r2SCAN meta-GGA gives ordered CaSe₀.₂₅S₀.₇₅ [#221] a modulus of elasticity in shear of 41 GPa and a Young's modulus (Y) of 100 GPa. r2SCAN meta-GGA gives the (013) surface of WCoB [#62] (non-spin-polarized) a WF of 4.8 eV. r2SCAN meta-GGA predicts that KYMnWO₆ [#4] has a bulk modulus K of 110 GPa. HSE06 hybrid DFT gives Y2Si2O7 [P21/m] a calculated minimum vertical gap between the valence and conduction bands of 7.20 eV, a calculated fundamental gap including spin–orbit effects of 7.09 eV, a mass per unit volume of 4.06 g/cm3 and a decomposition energy (negative if stable) of 11 meV atom⁻¹. Measurements on Y2Si2O7 (β, C2/m) find a density of 4.02 g/cm³ (theoretical (X-ray) density). r2SCAN meta-GGA gives CrB-type HfNi (non-spin-polarized) a mass per unit volume of 12.32 g/cm3, an energy of cohesion of 6.01 eV atom⁻¹ and a DOS at the Fermi level of 0.561 per eV per atom. DFT (PBEsol) predicts that the (110) surface of Y₃ZnIn₂ [#123] has a WF of 3.7 eV. r2SCAN meta-GGA gives the (101̄0) surface of MoNiP₈ [#163] (non-spin-polarized) an E_surf of 1.1 J/m². HSE06 hybrid DFT gives Sr₇Hf(BO₃)₆ [#148] a calculated band gap of 6.1 eV. HSE06 hybrid DFT predicts that Sr₂Mg(CO₃)₃ [#159] has a calculated band gap of 6.4 eV. r2SCAN meta-GGA predicts that the (100) surface of TiV2O7 [Pa-3] has an IP of 8.8 eV. HSE06 hybrid DFT gives cubic Sr2Si [Fm-3m] a calculated band gap of 0.8 eV. r2SCAN+rVV10 gives AgMg₂GaTe₄ [#121] a magnetization M of 0.0 μB per atom. r2SCAN meta-GGA gives the (001) surface of Bi₂WO₆ [#12] an E_surf of 0.6 J/m². r2SCAN meta-GGA predicts that the (011̄2) surface of Mn₅Co₆Ga [#164] has a WF of 4.1 eV. r2SCAN meta-GGA predicts that antiperovskite Ca₃GeN has a bulk modulus K of 61 GPa. r2SCAN meta-GGA gives h-YMnO₃ [#185] a formation energy of -3.0 eV atom⁻¹.